trigonal MgBeZn2Se4 (P3m1)
functional: GGA-PBEsol
direction-averaged hole mass mh (harmonic mean): 0.382 m₀
Hill-averaged shear modulus GH: 25.02 GPa
Hill-averaged Young's modulus: 66.11 GPa
elastic modulus C11: 95.54 GPa
elastic modulus C12: 45.22 GPa

monoclinic Ba2ReH7 (Cm)
functional: WC
direction-averaged hole mass mh (harmonic mean): 3.001 m₀